Simulation summary

- MoSSe, 2D sheet, in-plane strain: +6%, biaxial: DFT-LDA (remark: doubtful) ionization potential (IP) 5.4 eV
- ordered W0.5Mo0.5STe, 2D sheet, in-plane strain: +1%, biaxial: DFT (PBEsol) ionization potential (IP) 5.1 eV
- ordered Cd0.5Mg0.5Cl2, 2D sheet, in-plane strain: +0.8%, biaxial: DFT (PBE) ionization potential (IP) 8.0 eV
- WTe2, sheet, +1.6% uniaxial strain in its plane, at right angles to a shortest lattice vector, other dimensions held: DFT (PBE) ionization potential (IP) 4.7 eV
- BiAsSeTe2, 2D sheet, constrained to the BiInSeTe2 lattice: DFT (PBE) (remark: doubtful) ionization potential (IP) 5.4 eV
- Hf2ZrS3Se3, 2D sheet: DFT (PBEsol) ionization potential (IP) 5.9 eV
- Sc2SeTe2, 2D sheet: hybrid DFT (HSE06) ionization potential (IP) 5.7 eV
- ZrPtS2Se2, 2D sheet, in-plane strain: +1.6%, biaxial: DFT (PBE) (remark: doubtful) ionization potential (IP) 6.0 eV
- WSeTe, 2D sheet, in-plane strain: -2%, biaxial: PBE0@PBE (remark: doubtful) ionization potential (IP) 5.8 eV
- SnSSe, 2D sheet: DFT (PBEsol) (remark: doubtful) ionization potential (IP) 6.0 eV
- GeBi2Te4, 2D sheet: SCAN (remark: doubtful) ionization potential (IP) 4.8 eV
- Tl4O3, sheet, +1% biaxial strain in its plane: DFT-LDA ionization potential (IP) 4.9 eV
- GeSSe, sheet, +4% biaxial strain in its plane: PBE+D3(BJ)-ATM+SOC (remark: doubtful) ionization potential (IP) 6.4 eV
- BiSbS3, 2D sheet, in-plane strain: +1.5%, biaxial: DFT (PBE) (remark: doubtful) ionization potential (IP) 6.2 eV
- ordered In0.5Ga0.5Se, 2D sheet: DFT (PBE) (remark: doubtful) ionization potential (IP) 5.8 eV
- ordered W0.5Mo0.5VO5, 2D sheet, in-plane strain: +1%, biaxial: rev-vdW-DF2 ionization potential (IP) 5.8 eV
- ordered Al0.625Ga0.375Te0.5Se0.5, 2D sheet, in-plane strain: +1.6%, biaxial: DFT (PBEsol) (remark: doubtful) ionization potential (IP) 5.4 eV
- Bi3AsSeSTe4, 2D sheet, constrained to the Bi3SbSeSTe4 lattice: PBE+D3 (remark: doubtful) ionization potential (IP) 5.3 eV
- Ge2SiP3, 2D sheet: PBE+D3(BJ) ionization potential (IP) 5.7 eV
- GeSe, sheet, on the lattice of GeS: DFT (r2SCAN) ionization potential (IP) 3.6 eV
- Zr2PtSe6, sheet: BLYP ionization potential (IP) 5.0 eV
- AlGa2Sb3S9, 2D sheet: DFT (PBE) (remark: doubtful) ionization potential (IP) 5.8 eV
- Mn2AsPS6, 2D sheet, in-plane strain: +1.5%, biaxial: DFT-LDA ionization potential (IP) 5.4 eV
- vanadium(III) oxybromide (VOBr), 2D sheet: r2SCAN+rVV10 ionization potential (IP) 5.5 eV
- beryllium aluminum sulfide BeAl2S4, 2D sheet: HSE06@PBE ionization potential (IP) 5.8 eV
- BiSb5Te9, 2D sheet, uniaxial ε = +0.5% along the shortest lattice translation: HSE06@PBE ionization potential (IP) 5.3 eV
- PbO, sheet: hybrid DFT (HSE06) ionization potential (IP) 5.2 eV
- antimony oxybromide (SbOBr), 2D sheet: revPBE ionization potential (IP) 6.4 eV
- tungsten dioxide (WO2), 2D sheet: hybrid DFT (HSE06) ionization potential (IP) 7.0 eV
- titanium tin sulfide TiSnS4, 2D sheet, in-plane strain: +2%, biaxial: SCAN ionization potential (IP) 6.9 eV
- GeBiSbTe4, 2D sheet: HSE06@PBE (remark: doubtful) ionization potential (IP) 5.4 eV
- HfSTe, sheet, +1% biaxial strain in its plane: MS2 ionization potential (IP) 4.7 eV